{"compound": "ZnHgGe2P3As", "space_group": "P1", "method": "HSE12", "harmonic average of the effective mass of holes over crystal directions [m₀]": 0.182}
{"compound": "Ni5RhTi6", "space_group": "C2/m, no. 12", "method": "MACE-MPA-0 (machine-learned potential)", "remark": "without LO-TO splitting", "top zone-centre optical mode [cm-1]": 277}
{"compound": "In3NP2", "space_group": "I-4m2, no. 119", "system": "substitutional iron impurity at the indium site (Fe_{In}) (next to 2 N and 2 P), 1 out of 15", "method": "HSE06", "computed largest energy gap near the Fermi level [eV]": 0.366, "computed HOMO-LUMO gap [eV]": 0.366, "total spin moment ms of the cell [Bohr magnetons]": 5, "maximum local spin moment [Bohr magnetons]": 3.784}
{"compound": "Pd6La2B", "space_group": "P-3m1, no. 164", "system": "neutral antisite palladium on the lanthanum sublattice (Pd_{La}), 27-atom cell, chemical potentials of the pure elements", "method": "MS0", "remark": "doubtful: it includes the strain energy of another functional's geometry", "formation enthalpy [eV]": 3.31}
{"compound": "(11-20)-oriented HfZnN2 surface", "space_group": "R-3m, no. 166", "system": "9.9 Å thick", "method": "HSE06", "computed band-gap energy [eV]": 2.58}
{"compound": "SiO2", "space_group": "Cmc21", "system": "H substituting for O (site 2 of 5), 1 in 16", "method": "HSE06", "computed largest energy gap near the Fermi level [eV]": 4.240, "computed HOMO-LUMO gap [eV]": 2.231, "total spin moment ms of the cell [Bohr magnetons]": 1, "maximum local spin moment [Bohr magnetons]": 0.098, "measured": "undoped SiO2 (phase not stated): band gap = 9.0 eV (indirect)"}
{"compound": "BiCaO2I", "space_group": "Cmcm, no. 63", "method": "TM", "remark": "doubtful: it includes the strain energy of another functional's geometry", "E_form [eV/atom]": -2.00}
{"compound": "Ag5MgSr", "space_group": "I-4m2, no. 119", "system": "neutral hydrogen interstitial (H_{i}), simulation box of 28 atoms", "method": "r²SCAN", "largest displacement magnitude among host-lattice atoms [Å]": 0.047}
{"compound": "Nb2PdS6", "space_group": "C2/m, no. 12", "system": "substitutional nitrogen impurity at the sulfur site (N_{S}) (site 1 of 3), 1 out of 18", "method": "LDA", "remark": "doubtful: it includes the strain energy of another functional's geometry", "ΔE_sub [eV]": 1.68}
{"compound": "AlY6Te2", "space_group": "P-62m, no. 189", "system": "neutral antisite tellurium on the yttrium sublattice (Te_{Y}) (11-fold site), 27-atom cell, chemical potentials of the pure elements", "method": "vdW-DF3-opt1", "remark": "doubtful: it includes the strain energy of another functional's geometry", "formation enthalpy [eV]": -1.53}
{"compound": "Ti3CN2", "space_group": "P4/nmm, no. 129", "system": "neutral titanium vacancy (V_{Ti}) (next to 6 N), simulation box of 48 atoms", "method": "HISS", "electronic DOS in a window of about ±0.4 eV centered on the Fermi energy [states/eV per atom]": 0.210}
{"compound": "Ag3Au2", "space_group": "I4/mmm, no. 139", "system": "substitutional zinc impurity at the silver site (Zn_{Ag}) (next to 4 Ag and 8 Au), 1 out of 15", "method": "r²SCAN", "a [Å]": 2.899, "length of lattice vector c [Å]": 20.48, "⟨dNN⟩ (dopant site, 12-fold coordination) [Å]": 2.865, "volume change per atom [%]": -0.673}